PBE+D3(BJ) predicts that trigonal LiHgB2C2 (P-3m1, trigonal) (at 4 GPa) has a mean density of states in a window of roughly ±0.2 eV centred on EF of 0.237 states/eV per atom.
DFT (PBEsol) predicts that a two-dimensional (2D) nanosheet of Pt3SSe2Te3 (remark: doubtful) has a mean density of states in a window of roughly ±0.2 eV centred on EF of 0.269 states/eV per atom.
DFT-LDA gives tetragonal Sr3Zr3In2N2 (P-4m2, tetragonal) a mean density of states in a window of roughly ±0.2 eV centred on EF of 0.577 states/eV per atom.
r2SCAN meta-GGA predicts that tetragonal CrTiN2 (P4/mmm, tetragonal) (+1.2% uniaxial strain along [001]) has a mean density of states in a window of roughly ±0.2 eV centred on EF of 0.313 states/eV per atom, an average band velocity magnitude at EF of 5.928 10⁵ m/s, a spin polarisation in the vicinity of the Fermi level of -16.24 %, a largest atomic spin magnetic moment of 2.699 Bohr magnetons, an elastic strain energy of 2.253 meV/atom and an applied uniaxial stress (σ > 0 for tension) of 6.381 GPa.
PW91+SOC gives tetragonal Cd2SSe (P4/mmm, tetragonal) (started as P4/mmm) (remark: doubtful) a mean density of states in a window of roughly ±0.2 eV centred on EF of 0.104 states/eV per atom.
PW91 predicts that trigonal Ir2Si3 (P-3m1, trigonal) has a mean density of states in a window of roughly ±0.2 eV centred on EF of 0.236 states/eV per atom.
WC predicts that orthorhombic aluminium antimonide (Pmmn, orthorhombic) (+1.6% biaxial strain in the (100) plane, other dimensions held) has a mean density of states in a window of roughly ±0.2 eV centred on EF of 0.520 states/eV per atom and an average band velocity magnitude at EF of 7.148 10⁵ m/s.
DFT (PBE) predicts that tetragonal Al2Cu (I4/mmm, tetragonal) (at 12 GPa) has a mean density of states in a window of roughly ±0.2 eV centred on EF of 0.361 states/eV per atom.
Experimentally, Au (Fm-3m) has a shear modulus of 28.2 GPa (polycrystal), a Young's modulus of 82.7 GPa (fcc), a C11 of 192.3 GPa (fcc, 298 K) and a C12 of 157 GPa (single crystal, 298 K, adiabatic). DFT (PBE) gives Au (Fm-3m) a mean density of states in a window of roughly ±0.2 eV centred on EF of 0.293 states/eV per atom, an average band velocity magnitude at EF of 13.21 10⁵ m/s, a Voigt–Reuss–Hill shear modulus of 18.97 GPa, a VRH-averaged elastic modulus E of 54.48 GPa, a C11 of 156.2 GPa and a C12 of 134.0 GPa.
DFT (PBEsol) predicts that monoclinic SnAl6 (C2/m, monoclinic) (remark: doubtful: the k-mesh, or the interpolation on it, may be too coarse) has a mean density of states in a window of roughly ±0.2 eV centred on EF of 0.439 states/eV per atom.
DFT-LDA predicts that trigonal MnFeTe2 (P-3m1, trigonal) (-1% uniaxial strain along [0001]) (remark: doubtful) has a mean density of states in a window of roughly ±0.2 eV centred on EF of 0.606 states/eV per atom and a spin polarisation in the vicinity of the Fermi level of 7.50 %.
DFT-LDA predicts that InBiNF (P3m1) has a mean density of states in a window of roughly ±0.2 eV centred on EF of 0.180 states/eV per atom and an average band velocity magnitude at EF of 10.26 10⁵ m/s.
r2SCAN+rVV10 gives tetragonal WAs (I4_1md, tetragonal) a mean density of states in a window of roughly ±0.2 eV centred on EF of 0.580 states/eV per atom and an average band velocity magnitude at EF of 4.341 10⁵ m/s.
DFT (PBEsol) gives TiPdSi2 (Pmn21) a mean density of states in a window of roughly ±0.2 eV centred on EF of 0.420 states/eV per atom.
r2SCAN meta-GGA predicts that Pt3PdSiGe3 (Pm) has a mean density of states in a window of roughly ±0.2 eV centred on EF of 0.247 states/eV per atom.
DFT (PBE) predicts that monoclinic TiMoNb3Ru5 (Pm, monoclinic) has a mean density of states in a window of roughly ±0.2 eV centred on EF of 0.687 states/eV per atom.
DFT (PBE) gives tetragonal Ni4MnCu3 (I4/mmm, tetragonal) (+0.5% biaxial strain in the (001) plane) a mean density of states in a window of roughly ±0.2 eV centred on EF of 0.935 states/eV per atom, a spin polarisation in the vicinity of the Fermi level of -27.45 %, a largest atomic spin magnetic moment of 3.335 Bohr magnetons, an elastic strain energy of 0.232 meV/atom and a mean in-plane normal stress in the tension-positive convention of 0.656 GPa.
DFT-LDA gives dyscrasite (Ag3Sb) (Pmm2, orthorhombic) (+0.8% uniaxial strain along [100]) a mean density of states in a window of roughly ±0.2 eV centred on EF of 0.265 states/eV per atom, an average band velocity magnitude at EF of 9.479 10⁵ m/s, an elastic strain energy of 0.364 meV/atom and an applied uniaxial stress (σ > 0 for tension) of 0.603 GPa.
DFT (PBEsol) predicts that β-LiPb has a mean density of states in a window of roughly ±0.2 eV centred on EF of 0.341 states/eV per atom and an average band velocity magnitude at EF of 13.98 10⁵ m/s.
DFT (PBEsol) gives cubic AgCuPdSn (F-43m, cubic) a mean density of states in a window of roughly ±0.2 eV centred on EF of 0.321 states/eV per atom, an average band velocity magnitude at EF of 10.37 10⁵ m/s, a C11 of 132.6 GPa, a C12 of 137.5 GPa and a C44 of 60.41 GPa.
DFT (PBEsol) predicts that Ta2NbCN2 (Pm) has a mean density of states in a window of roughly ±0.2 eV centred on EF of 0.224 states/eV per atom.
r2SCAN meta-GGA predicts that orthorhombic NiAuSn8 (C222, orthorhombic) (+4.5% uniaxial strain along [001]) has a mean density of states in a window of roughly ±0.2 eV centred on EF of 0.405 states/eV per atom.
DFT (PBEsol) predicts that CrNbN2 (P-6m2) (remark: doubtful) has a mean density of states in a window of roughly ±0.2 eV centred on EF of 0.607 states/eV per atom and a spin polarisation in the vicinity of the Fermi level of 49.07 %.
r2SCAN meta-GGA predicts that hexagonal AgInSn2 (P-6m2, hexagonal) (-1% uniaxial strain along [11-20]) has a mean density of states in a window of roughly ±0.2 eV centred on EF of 0.427 states/eV per atom, an elastic strain energy of 0.787 meV/atom and an applied uniaxial stress (σ > 0 for tension) of -0.076 GPa.